DFT results

Calculations on a (010)-oriented surface of VPd5 (space group Cmmm) (17.1 Å film) with DFT-PBEsol yield a WF of 4.77 eV.
Calculations on a (110)-oriented surface of AmP (space group Fm-3m) (10.0 Å film) with PBEsol+SOC yield a DOS near EF (about ±0.2 eV) of 1.818 states/eV per atom, a maximum spin magnetic moment on a single atom of 5.956 Bohr magnetons and a largest orbital moment magnitude on any atom of 1.191 Bohr magnetons.
Calculations on MnNi2Al3 (space group P4/mmm) with PBEsol+SOC yield a DOS near EF (about ±0.2 eV) of 0.437 states/eV per atom, a maximum spin magnetic moment on a single atom of 2.062 Bohr magnetons and a largest orbital moment magnitude on any atom of 0.023 Bohr magnetons.
With N12, we obtain for a neutral copper-on-bismuth antisite in Pd9CuBi2 (space group P4/mmm) (24-atom cell) a DOS near EF (about ±0.4 eV) of 0.830 states/eV per atom.